DFT results

Compound; System; Method; Length of the new Mo-C bond in the product [Å]
α-cristobalite SiO2(101) with 4.9 single silanols per nm²; "reaction O-MoCl4* + AlEt3 → O-MoEtCl3* + AlEt2Cl (ligand swap with a co-reactant; following O-H* + MoCl5 → O-MoCl4* + HCl; the grafted Mo is bonded to one O of the surface), 1.63 nm² cell"; r2SCAN+rVV10; 2.13